1T-LiTiS2 (P-3m1) was studied in r²SCAN, with independent particles, where its thin-film extinction coefficient (k) at λ = 248 nm equals 1.73 and its film n at 248 nm equals 2.70.